LiCuAl₂SeTe₃ (space group P1)
functional: PET-MAD-S 1.6 (machine-learned potential)
B_0: 43 GPa

CdAsO2Cl (space group P21/m)
functional: DFT-PBEsol
B_0: 57 GPa

YMoB₄ (space group P6/mmm)
functional: PET-OMat-S (machine-learned potential)
B_0: 228 GPa

Ca2Ag3Au (space group R-3m)
functional: DFT-PBEsol
B_0: 72 GPa

TaTiSi₂As₂ (space group P4mm)
functional: PET-OMAD-S (machine-learned potential)
B_0: 143 GPa

ScLiGaAl (space group Pmmm)
functional: DFT-PBEsol
B_0: 68 GPa

Ti₃VO₆ (space group R3)
functional: DFT-PBEsol
B_0: 230 GPa

HgBe3STe3 (space group Amm2)
functional: MACE-MPA-0 (machine-learned potential)
B_0: 62 GPa

Ta₅Mo₃ (space group Pmm2)
functional: PET-OMat-S (machine-learned potential)
B_0: 211 GPa

Sc₂RuAg₂ (space group I4/mmm)
functional: PET-OMat-S (machine-learned potential)
B_0: 101 GPa

Mg6IrPd2 (space group P-3m1)
functional: DFT-PBEsol
B_0: 75 GPa

Ga₅P₂As₂Sb (space group R3m)
functional: DFT-PBEsol
B_0: 69 GPa

CdHgZn₃Se₅ (space group R3m)
functional: PET-OMAD-S (machine-learned potential)
B_0: 56 GPa

YCuNiB2C (space group I-4m2)
functional: DFT-PBEsol
B_0: 182 GPa

SrPdZnGa (space group R3m)
functional: PET-OMat-S (machine-learned potential)
B_0: 48 GPa

Ti6NiAs2 (space group P-62m)
functional: DFT-PBEsol
B_0: 152 GPa

TiNbAl₆ (space group Cmmm)
functional: DFT-PBEsol
B_0: 123 GPa

LaGaAl (space group P-6m2)
functional: WC
B_0: 69 GPa

Sc3NiAl5 (space group P-62m)
functional: DFT-HSE06
B_0: 98 GPa

Sr₂ThCu₂S₅ (space group C2/m)
functional: SG4
B_0: 55 GPa

RuPtCuAl₃ (space group I4/mmm)
functional: DFT-PBEsol
B_0: 183 GPa

Bi₂Sb₂SeTe₅ (space group C2/m)
functional: rVV10
B_0: 34 GPa

Sr₂Au (space group Fm3̄m)
functional: DFT-r2SCAN
B_0: 27 GPa

Sr₃Ca₃Pt₃AgAu₂ (space group C2)
functional: DFT-PBEsol
B_0: 53 GPa